Simulation summary

1. hydroxylated monoclinic HfO2(-111), with 2.3 terminal OH and 2.3 bridging OH per nm², surface O atom (bonded to Hf, and to Zr of the adsorbate; 0.1 Å above the adsorbate-free surface's top heavy atom) beside the adsorbed product of the step O-H* + O-Zr(OH)3* → (O)2Zr(OH)2* + H2O (earlier: ZrCl4 binds at O-H and loses Cl as HCl, then H2O replaces the grafted group's Cl with OH, releasing HCl (three times)), coverage 0.76 per nm²: HSE06 ΔSCF on r²SCAN+rVV10 geometries (remark: its lab check passed, but had no case like this; the product may have lower forms) BE(O 1s) relative to E_vac of the surface prior to adsorption (single-line experimental calibration) 535.03 eV, O 1s BE shift from the substrate signal -0.17 eV